## CF2 on clean tetragonal SrTiO3(001) with an outermost TiO2 layer, molecular adsorption, coverage 0.83 nm⁻²
r²SCAN+rVV10 results
remark: the real surface's reconstruction is left out; at best metastable, as a reacted form is lower in r2SCAN+rVV10
deformation energy of the surface: 1.01 eV
deformation energy of the adsorbate: 0.20 eV
interaction energy of the deformed adsorbate and surface: -3.46 eV
nonlocal dispersion term of the adsorption energy: -0.19 eV
zero-point energy change on adsorption: 0.10 eV
highest harmonic wavenumber of the adsorbate: 1100 cm-1

## Ge(100)-(2×1) with one SH and one H on each dimer (SH all on the same side of the row) and adsorbed ZrCl4, molecular adsorption, coverage 0.78 nm⁻²
r²SCAN+rVV10 results
deformation energy of the surface: 0.20 eV
deformation energy of the adsorbate: 0.44 eV
interaction energy of the deformed adsorbate and surface: -1.59 eV
nonlocal dispersion term of the adsorption energy: -0.43 eV
zero-point energy change on adsorption: 0.02 eV
highest harmonic wavenumber of the adsorbate: 384 cm-1

## adsorption of CO2 on bare hexagonal La2O3(0001), molecular adsorption, coverage 0.83 nm⁻²
r²SCAN+rVV10 results
remark: a bond of the surface opens
deformation energy of the surface: 3.26 eV
deformation energy of the adsorbate: 3.60 eV
interaction energy of the deformed adsorbate and surface: -8.29 eV
nonlocal dispersion term of the adsorption energy: -0.23 eV
zero-point energy change on adsorption: 0.07 eV
highest harmonic wavenumber of the adsorbate: 1447 cm-1

## SiH(NMe2)3 adsorbed on hydroxylated wurtzite ZnO(0001), with 5.6 bridging OH per nm², coverage 0.92 per nm², intact
r²SCAN+rVV10 results
remark: the slab has an unscreened polarization field; a bond of the surface opens
deformation energy of the surface: 1.97 eV
deformation energy of the adsorbate: 2.94 eV
interaction energy of the deformed adsorbate and surface: -6.67 eV
nonlocal dispersion term of the adsorption energy: -0.83 eV

## NH2 on fluorine-treated MgO(111), bridging F density 13.1 nm⁻², molecular adsorption, coverage 1.09 nm⁻²
r²SCAN+rVV10 results
deformation energy of the surface: 0.01 eV
deformation energy of the adsorbate: 0.00 eV
interaction energy of the deformed adsorbate and surface: -0.14 eV
nonlocal dispersion term of the adsorption energy: -0.07 eV
zero-point energy change on adsorption: 0.04 eV
highest harmonic wavenumber of the adsorbate: 3455 cm-1

## Pt(MeCp)Me3 adsorbed on bare Cu2O(111), molecular adsorption, coverage 0.81 nm⁻²
r²SCAN+rVV10 results
remark: partly dissociated, with a bond stretched by over 18%
deformation energy of the surface: 0.69 eV
deformation energy of the adsorbate: 2.39 eV
interaction energy of the deformed adsorbate and surface: -4.75 eV
nonlocal dispersion term of the adsorption energy: -0.80 eV